Task: estimate the PBE result for ZrSnHf2O8 in Cmmm (1 + 1 superlattice).
Answer: average distance between Zr and its 6 nearest neighbours 2.117 Å

Q: What does PBEsol give for Zr4S4SeTe3 in Cm, no. 8?
A: The average distance between Zr and its 6 nearest neighbours is 2.694 Å.

Q: What does r2SCAN give for BaCaZrNbO6 in Amm2, no. 38 (2 + 2 superlattice)?
A: The average distance between Zr and its 6 nearest neighbours is 2.073 Å.